First-principles data

| crystal | space group | theory | remark | result |
|---|---|---|---|---|
| (0001)-oriented FeWN2 surface | P63/mmc | r2SCAN meta-GGA | on (0001), next to Fe | H2 dissociation barrier relative to the adsorbed molecule at the r2SCAN level 0.04 eV; E_TS for H2 dissociation in r2SCAN -0.53 eV; DFT-r2SCAN energy of side-by-side H2 dissociation products -1.18 eV |
| (102)-oriented ordered Mg0.25Hg0.25Zn0.5S surface | I-42m | r2SCAN meta-GGA | on (102), next to Hg and S | H2 dissociation barrier relative to the adsorbed molecule at the r2SCAN level 1.13 eV; DFT-r2SCAN reaction barrier for H2 dissociation starting from the free molecule and clean surface 0.983 eV; DFT-r2SCAN energy of side-by-side H2 dissociation products 0.08 eV; E_TS for H2 dissociation in r2SCAN 0.98 eV |